First-principles data

## monoclinic CaBi$_4$O$_9$ (P2/c)
r2SCAN+rVV10 results
volumetric mass density: 8.38 g cm⁻³
decomposition energy ΔE$_d$ (compound minus competing phases): 25 meV/atom
cohesive energy: 4.20 eV per atom

## orthorhombic Y$_4$BTe$_3$ (Cmmm)
r2SCAN results
volumetric mass density: 5.71 g cm⁻³
decomposition energy ΔE$_d$ (compound minus competing phases): 42 meV/atom
cohesive energy: 4.98 eV per atom
DOS at the Fermi level: 0.30 per eV per atom

## orthorhombic Y$_2$NiGaGe$_5$ (Amm2)
r2SCAN results
volumetric mass density: 6.43 g cm⁻³
decomposition energy ΔE$_d$ (compound minus competing phases): 35 meV/atom
cohesive energy: 4.45 eV per atom
DOS at the Fermi level: 0.36 per eV per atom

## tetragonal Gd$_2$MgNi$_2$ (P4/mbm)
r2SCAN results
volumetric mass density: 7.40 g cm⁻³
decomposition energy ΔE$_d$ (compound minus competing phases): -2 meV/atom
cohesive energy: 4.09 eV per atom
DOS at the Fermi level: 0.67 per eV per atom

## tetragonal Ga$_2$SiS (I$\bar{4}$2d)
r2SCAN+rVV10 results
volumetric mass density: 3.89 g cm⁻³
decomposition energy ΔE$_d$ (compound minus competing phases): 56 meV/atom
cohesive energy: 3.82 eV per atom

## orthorhombic ZnBe$_2$Te$_3$ (Imm2)
r2SCAN+rVV10 results
volumetric mass density: 5.34 g cm⁻³
decomposition energy ΔE$_d$ (compound minus competing phases): 9 meV/atom
cohesive energy: 3.30 eV per atom

## monoclinic MgGa$_2$SnN$_4$ (Pc)
r2SCAN results
volumetric mass density: 5.60 g cm⁻³
decomposition energy ΔE$_d$ (compound minus competing phases): 14 meV/atom
cohesive energy: 4.29 eV per atom

## hexagonal Ti$_8$Al$_4$C$_3$O (P6$_3$/mmc)
r2SCAN results
volumetric mass density: 4.16 g cm⁻³
decomposition energy ΔE$_d$ (compound minus competing phases): -8 meV/atom
cohesive energy: 5.87 eV per atom
DOS at the Fermi level: 0.44 per eV per atom

## tetragonal CaSe$_2$ (P4/nmm)
r2SCAN results
volumetric mass density: 4.56 g cm⁻³
cohesive energy: 3.67 eV per atom
DOS at the Fermi level: 0.673 per eV per atom

## BaSrAuSi3 (Fmmm)
r2SCAN results
volumetric mass density: 5.61 g cm⁻³
decomposition energy ΔE$_d$ (compound minus competing phases): 6 meV/atom
cohesive energy: 4.21 eV per atom
DOS at the Fermi level: 0.13 per eV per atom

## orthorhombic ScCuIn$_2$ (Cmcm)
PBEsol results
volumetric mass density: 7.29 g cm⁻³
decomposition energy ΔE$_d$ (compound minus competing phases): 68 meV/atom
DOS at the Fermi level: 0.48 per eV per atom

## tetragonal Zn$_2$InSe$_4$ (I$\bar{4}$)
r2SCAN+rVV10 results
volumetric mass density: 5.38 g cm⁻³
decomposition energy ΔE$_d$ (compound minus competing phases): 138 meV/atom
cohesive energy: 2.99 eV per atom
DOS at the Fermi level: 0.60 per eV per atom

## orthorhombic Li$_2$MnGeO$_4$ (Pmn2$_1$)
r2SCAN+U results
volumetric mass density: 3.83 g cm⁻³
decomposition energy ΔE$_d$ (compound minus competing phases): -29 meV/atom

## tetragonal Mn$_2$Fe$_3$Al$_4$ (I4/mmm), no spin
r2SCAN results
volumetric mass density: 6.22 g cm⁻³
cohesive energy: 3.92 eV per atom
DOS at the Fermi level: 1.084 per eV per atom

## PrRuAl4 (Pmma)
r2SCAN results
volumetric mass density: 5.12 g cm⁻³
decomposition energy ΔE$_d$ (compound minus competing phases): 46 meV/atom
DOS at the Fermi level: 0.35 per eV per atom

## orthorhombic TiAsTe (Immm)
r2SCAN results
volumetric mass density: 6.83 g cm⁻³
decomposition energy ΔE$_d$ (compound minus competing phases): 14 meV/atom
cohesive energy: 4.03 eV per atom
DOS at the Fermi level: 0.12 per eV per atom

## Heusler Cu₂InTb
r2SCAN+rVV10 results
volumetric mass density: 9.43 g cm⁻³
decomposition energy ΔE$_d$ (compound minus competing phases): 28 meV/atom
DOS at the Fermi level: 0.32 per eV per atom

## tetragonal Ga$_2$SbP (I$\bar{4}$2d)
r2SCAN+rVV10 results
volumetric mass density: 5.08 g cm⁻³
decomposition energy ΔE$_d$ (compound minus competing phases): 34 meV/atom
cohesive energy: 3.43 eV per atom

## MoNiP (P-62m)
r2SCAN results
volumetric mass density: 8.47 g cm⁻³
decomposition energy ΔE$_d$ (compound minus competing phases): -43 meV/atom
cohesive energy: 5.14 eV per atom
DOS at the Fermi level: 0.79 per eV per atom
lab value: density 8.26 g/cm³ (ordered Fe2P (C22) type, measured density)

## SrSbO2Cl (Cmcm)
rev-vdW-DF2 results
volumetric mass density: 4.90 g cm⁻³
decomposition energy ΔE$_d$ (compound minus competing phases): -59 meV/atom

## α-quartz beryllium difluoride (P3$_1$21)
rev-vdW-DF2 results
volumetric mass density: 2.34 g cm⁻³
decomposition energy ΔE$_d$ (compound minus competing phases): -1833 meV/atom
lab value: BeF2 (amorphous): density 1.986 g/cm³ (298 K)

## monoclinic CuAuSe$_3$ (C2/c)
r2SCAN results
volumetric mass density: 6.73 g cm⁻³
decomposition energy ΔE$_d$ (compound minus competing phases): 135 meV/atom
cohesive energy: 2.98 eV per atom
DOS at the Fermi level: 0.15 per eV per atom

## orthorhombic Cu$_2$GeTeS$_2$ (Imm2)
r2SCAN results
volumetric mass density: 5.19 g cm⁻³
decomposition energy ΔE$_d$ (compound minus competing phases): 25 meV/atom
cohesive energy: 3.61 eV per atom

## L21 ScCu$_2$In
r2SCAN+rVV10 results
volumetric mass density: 7.50 g cm⁻³
decomposition energy ΔE$_d$ (compound minus competing phases): 8 meV/atom
cohesive energy: 4.15 eV per atom
DOS at the Fermi level: 0.35 per eV per atom

## orthorhombic SrSi$_6$N$_8$ (Imm2)
r2SCAN results
volumetric mass density: 3.47 g cm⁻³
decomposition energy ΔE$_d$ (compound minus competing phases): -4 meV/atom
cohesive energy: 5.84 eV per atom

## Hg3BeS4 (I-42m)
r2SCAN+rVV10 results
volumetric mass density: 6.95 g cm⁻³
decomposition energy ΔE$_d$ (compound minus competing phases): 52 meV/atom
cohesive energy: 2.74 eV per atom

## monoclinic TlYP$_2$Se$_6$ (P2$_1$)
r2SCAN+rVV10 results
volumetric mass density: 5.31 g cm⁻³
decomposition energy ΔE$_d$ (compound minus competing phases): -42 meV/atom
cohesive energy: 3.76 eV per atom

## orthorhombic In$_2$HfO$_5$ (Pnma)
r2SCAN results
volumetric mass density: 7.91 g cm⁻³
decomposition energy ΔE$_d$ (compound minus competing phases): 109 meV/atom
cohesive energy: 5.64 eV per atom

## tetragonal HgTh$_2$N$_2$ (I4/mmm)
r2SCAN results
volumetric mass density: 10.60 g cm⁻³
decomposition energy ΔE$_d$ (compound minus competing phases): -34 meV/atom
cohesive energy: 5.90 eV per atom
DOS at the Fermi level: 0.32 per eV per atom

## hexagonal CaAl$_2$O$_4$ (calcium monoaluminate) (P6$_3$)
r2SCAN results
volumetric mass density: 2.94 g cm⁻³
decomposition energy ΔE$_d$ (compound minus competing phases): 20 meV/atom
cohesive energy: 6.25 eV per atom
lab value: CaAl2O4 (orthorhombic): density 2.98 g/cm³ (single crystal)

## tetragonal Pb$_2$ZrTiO$_6$ (lead zirconate titanate 50/50) (I4mm)
r2SCAN results
volumetric mass density: 7.94 g cm⁻³
decomposition energy ΔE$_d$ (compound minus competing phases): 30 meV/atom
cohesive energy: 5.90 eV per atom

## rhombohedral Mg$_3$Ge$_9$B$_{36}$C (R3m)
r2SCAN results
volumetric mass density: 3.76 g cm⁻³
decomposition energy ΔE$_d$ (compound minus competing phases): 24 meV/atom
cohesive energy: 5.61 eV per atom